Simulation summary

With LC-ωPBE, we obtain for a Ge dangling bond (backed by two Si and one Ge) near the interface of SiO2 on relaxed Si0.25Ge0.75(001) (1.4 Å into the Si0.25Ge0.75 from interface 1, total charge 0, reaction: Ge• + HCl → Ge-Cl + H) (remark: one path at one site in one model; the released atom ends up bonded, not free; not checked against measurements) an IS energy referenced to the separated reactants, neutral dangling bond and gas-phase HCl of 0.75 eV, an energy of the transition state with respect to the neutral dangling bond plus free HCl of 2.04 eV and a final-state energy relative to the isolated neutral dangling bond and gas-phase HCl of 0.67 eV.